When the (11-20) surface of PdNiAuIn2 in P3m1 (4.3 Å film) is calculated with GGA-PBEsol, the E_surf is 1.09 J m-2.

When Hf₄CN(010) in Cmmm (11.3 Å film) is calculated with LDA (remark: doubtful: it includes the strain energy of another functional's geometry), the E_surf is 2.62 J m-2.

When In₆HgTe₄(110) in P1̄ (12.1 Å film) is calculated with MS-PBEl (remark: doubtful: it includes the strain energy of another functional's geometry), the E_surf is 0.16 J m-2.

When Rh₄Ni(101) in I4/m (9.4 Å film) is calculated with HSE (remark: doubtful: it includes the strain energy of another functional's geometry), the E_surf is 2.56 J m-2.

We ran PET-OMAD-S (machine-learned potential) on RbLiCdS₂(010) in C2/m (4.2 Å film) and found that its E_surf is 0.37 J m-2.

We ran r²SCAN on Sc₅Al₃(110) in P4/mmm (8.8 Å film) and found that its E_surf is 1.33 J m-2.

We ran LDA on Cu3Au-type TaIr₃(311) (5.9 Å film) (remark: doubtful: it includes the strain energy of another functional's geometry) and found that its E_surf is 4.32 J m-2.

We ran LDA on Fe₂NiB(010) in Pnma (9.8 Å film) (remark: doubtful: it includes the strain energy of another functional's geometry) and found that its E_surf is 3.62 J m-2.

We ran LDA on MoCu(110) in P4/mmm (9.0 Å film) and found that its E_surf is 2.91 J m-2.

We ran HSEsol on Ge₂Si₅C(010) in Cm (5.5 Å film) (remark: doubtful: it includes the strain energy of another functional's geometry) and found that its E_surf is 1.23 J m-2.

When Mg₂GeSe₄(101) in I4̄2m (15.7 Å film) is calculated with GGA-PBEsol, the E_surf is 0.31 J m-2.

We ran LDA on the (11-20) surface of HfZrBiSb in P-3m1 (6.2 Å film) (remark: doubtful: it includes the strain energy of another functional's geometry) and found that its E_surf is 1.42 J m-2.

When bcc Sr(111) (10.8 Å film) is calculated with PET-OMAD-S (machine-learned potential), the E_surf is 0.39 J m-2.

We ran rev-vdW-DF2 on Pd₅Sn(010) in C2/m (8.0 Å film) (remark: doubtful: it includes the strain energy of another functional's geometry) and found that its E_surf is 1.60 J m-2.

We ran GGA-PBEsol on NaO₂Cl(100) in C2/c (5.8 Å film) and found that its E_surf is 0.16 J m-2.

We ran r²SCAN+SOC on Ta₂WMo₂(010) in Fmm2 (9.1 Å film) and found that its E_surf is 2.88 J m-2.